| Formula | Symmetry | Theory | Result |
|---|---|---|---|
| Ca2GaSn2 | C2/m | r2SCAN | number of electrons in occupied 4s states per Ga atom 1.3; gallium 4s band centre (filled states only, Fermi level at zero) -6.71 eV; number of electrons in occupied 4p states per Ga atom 2.4; gallium 4p band centre (filled states only, Fermi level at zero) -3.46 eV; number of electrons in occupied 5s states per Sn atom 1.5; tin 5s band centre (filled states only, Fermi level at zero) -7.43 eV |
| C3H14N2O11S2U | P-1 | r2SCAN+rVV10 | number of electrons in occupied 2p states per N atom 4.0; centroid of the occupied N 2p PDOS (E_VBM = 0) -6.79 eV; number of electrons in occupied 1s states per H atom 0.6; centroid of the occupied H 1s PDOS (E_VBM = 0) -5.68 eV; number of electrons in occupied 6d states per U atom 1.7; centroid of the occupied U 6d PDOS (E_VBM = 0) -3.57 eV |